Computed values

| compound | space group | system | theory | remark | result |
|---|---|---|---|---|---|
| Mo(NMe2)4 adsorbed on α-cristobalite SiO2(101) with 2.4 OSiMe3 and 2.4 OH per nm² | - | adsorbed as the whole molecule, 0.61 per square nanometre | rev-vdW-DF2//r²SCAN+rVV10 | not checked against measurements; one of several forms of this termination | adsorption energy (negative if bound) -0.55 eV |
| low-density a-InGaZnO4 model with ρ = 4.75 g·cm⁻³ | - | In atom (neighbours O at 2.04, 2.10, 2.14, 2.16 and 2.20 Å; nearest metal In at 3.15 Å; 4.57 Å from the defect) at an O vacancy holding two H (charge +1; as H2; the missing O was bonded to 2 In, 1 Ga and 1 Zn; nearest metals Zn at 2.2 Å, Ga at 2.3 Å, In at 2.6 Å, In at 2.6 Å and Ga at 3.2 Å) | LAK on r²SCAN geometries | not checked against measurements; a learned potential made the glass; the isotropic part lacks core polarization; this form is never the stable one in HSE06 | isotropic ¹¹⁵In hyperfine coupling 32.4 MHz; principal ¹¹⁵In hyperfine value (smallest in size) 30.9 MHz; principal ¹¹⁵In hyperfine value (middle in size) 31.0 MHz; principal ¹¹⁵In hyperfine value (largest in size) 35.3 MHz |
| initially bare Mo(110), after adsorbing 4.8 Br per nm² | - | 0.84 nm² cell | rev-vdW-DF2//r²SCAN+rVV10 | r2SCAN+rVV10 missed its lab check on level shifts | work function 4.50 eV; change in work function from the unmodified surface -0.28 eV |
| initially clean InP(110) with 8.2 adsorbed HF molecules per nm² | - | A = 1.47 nm² per surface cell | r²SCAN+rVV10 | a rebuilt layer, which a real surface needn't reach; this method missed its lab check on level shifts | highest occupied level of the slab's upper half (relative to vacuum) -6.21 eV; lowest unoccupied level of the slab's upper half (relative to vacuum) -4.26 eV |
| Pt_2 adsorbed on O-for-N substituted TiN(111) (the next N layer fully replaced by O) | - | energetically best mounded or standing shape | r²SCAN+rVV10 | the heaped form may be barely stable, or a saddle; an idealized termination | shortest Pt-Pt distance within the cluster 2.35 Å; shortest distance to a surface O atom 1.99 Å; net Bader charge on the cluster -0.09 e; net Hirshfeld spin moment on the cluster 1.1 μB; adhesion energy against the free cluster frozen in this shape (positive if bound) 1.46 eV |
| amorphous GaZnO_x (Ga/Zn = 1/2) | - | O atom (bonded to 2 Ga and 1 Zn; 2.23 Å from the defect) at interstitial H (charge +1; as a hydroxyl; nearest metals Zn at 2.5 Å, Zn at 2.5 Å, Zn at 2.5 Å, Zn at 2.9 Å and Ga at 2.9 Å) | r2SCAN meta-GGA | not checked against measurements; a learned potential made the glass; without the cell's charged background, about 0.2 eV higher per unit of positive charge; with the core hole its sign may differ | initial-state O 1s binding-energy shift (relative to its element's mean in the defect-free film) 0.73 eV; initial-state O 1s binding-energy shift (relative to the same atom without the defect) 0.20 eV |
| niobium trialuminide | I4/mmm, no. 139 | cleavage along the (100) plane, D022 structure, cut between atomic planes 1.92 Å apart, with Nb and Al outermost on both sides | PBEsol on rescaled r²SCAN geometries | not checked against measurements | relaxed work of separation (both faces together, in the 1×1 cell) 4.37 J/m²; rigid work of separation (both faces together, unrelaxed) 4.47 J/m²; peak traction (in rigid separation, estimated at r2SCAN's peak opening) 30.0 GPa |
| the reaction CH3CH(CH3)NCHCHNC(CH3)CH3* → CH3CH(CH3)NCHCHNC(CH2)CH3* + H* on Ni/Si-terminated NiSi(111) | - | - | rev-vdW-DF2 | this method missed its lab check; the surface itself rearranges | activation barrier from the adsorbed reactant 0.88 eV |
| the gas-phase dissociative ionization e⁻ + GeMe2Et → GeMeEt + CH3⁺ + 2 e⁻ | - | - | r²SCAN-D4//ωB97X-D3(BJ) | not checked against measurements | thermochemical threshold energy at 0 K 12.21 eV |
| fluorine substituting for oxygen in amorphous gallium zinc oxide with Ga:Zn = 5:1 | - | O site, pre-defect bonds to Ga of 1.85/1.86/1.96 Å, E_F = E_C, vs. ½F2 and ½O2 | HSE06 (relaxed in HSE06) | a learned potential made the glass; not checked against measurements; one site in one model; may include the glass's own relaxation | formation energy (charge +1) 0.25 eV; formation energy (charge -1) 0.52 eV |
| transition state of the gas-phase reaction Hf(CH3)2Cp2 + Si(OH)(NH2)3 → Hf(OSi(NH2)3)(CH3)2Cp + CpH | - | singlet path; second reactant: a molecular model of a silanol on nitride; surface modeled: silicon nitride | ωB97X-D3(BJ) | - | H-C distance (forming bond) 1.39 Å; H-C Mayer bond order (forming bond) 0.50 |
| a free-standing (010) film of 2 cation layers cut from non-polar orthorhombic (Pbcn) HfO2 | - | indexed on a 4.9 × 5.7 × 5.2 Å cell, bare | r²SCAN+rVV10 | this method missed its lab check | change from the bulk in the spacing between cation layers 1 and 2 (counted from the surface, mean of both faces) -5.2 % |
| wurtzite-type AlN with Sc substituting 16.7% of the cations in c-axis-oriented columns | - | Al40Sc8N48 supercell, zero stress | r²SCAN+rVV10 | - | mean Bader charge of Al 2.50 e; mean Bader charge of Sc 1.90 e; mean Bader charge of N -2.40 e |
| AlClI adsorbed on Al/Co-terminated CoAl(110) | - | - | optB88-vdW//rev-vdW-DF2 | the same calculation in rev-vdW-DF2 missed its lab check; a bond is so stretched that an adsorbate may be little more than its pieces; some starts fell apart, so it may be short-lived | formation energy (against Al(s), HCl(g), HI(g) and H2(g)) -4.70 eV |
| interstitial carbon in the asymmetric Σ75 52.2° grain boundary (3 -4 0)/(2 -11 10) of body-centred cubic tungsten | - | rank 1 among 135 sites, lowest MLIP energy first, solute density 0.66 nm⁻² | LAK + Landauer transport | the same calculation in r2SCAN missed its lab check on pure metals' clean boundaries | specific resistance added to the clean boundary's -0.044 fΩ m²; specific resistance 1.96 fΩ m²; mean electron reflection probability (incident from the (3 -4 0) grain) 58.3 %; mean electron reflection probability (incident from the (2 -11 10) grain) 58.0 %; Landauer conductance per area 0.2965 ×10¹⁵ S/m² |
| gaseous PH2(NiPr2) | - | - | PBE0-D3(BJ) | - | P-H distance (centre to ligand) 1.427 Å; P-N distance (centre to ligand) 1.684 Å; intrinsic atomic orbital charge on the central P 0.35 e; Bader charge on the central P 1.77 e |